transition-state theory on ωB97M-V//r²SCAN+rVV10 run on amorphous HfO2 with 6.7 OH per nm², reaction [C5H7O2]* + Hf(NEtMe)4 → NEtMe* + [C5H7O2]Hf(NEtMe)3* (Hf(NEtMe)4 = tetrakis(ethylmethylamido)hafnium) at a full inhibitor layer of acetylacetone (enol) (bound by Hacac + OH* → C5H7O2* + H2O; 3.3 per nm²), 1.19 nm² cell, gas at 10 Pa (remark: not checked against measurements; a higher saddle may lie on the way; a product has no bond to the surface, and might desorb; an unconfirmed saddle; crowded by its periodic images; one patch of a glass that a learned potential made; with estimated vibrations) finished: log10 of the net rate per site in s⁻¹, ignoring competing reactions (150 °C) = -24.9, log10 of the net rate per site in s⁻¹, ignoring competing reactions (250 °C) = -21.5, log10 of the net rate per site in s⁻¹, ignoring competing reactions (350 °C) = -19.2